DFT results

DFT-r2SCAN run on NaGdCl4 (P-1) (remark: the magnetic order is undecided) finished: largest atom-resolved magnetic moment = 6.94 μB, μ_0M = 0.53 T, FM stabilisation energy against the most favourable competing order = 0.0 meV per magnetic atom
DFT-r2SCAN run on Sc3CoC4 (Immm) (remark: the magnetic order is undecided) finished: largest atom-resolved magnetic moment = 0.60 μB, μ_0M = 0.00 T, magnitude of the spin polarisation of the Fermi-level density of states = 0.00 %, FM stabilisation energy against the most favourable competing order = -7 meV per magnetic atom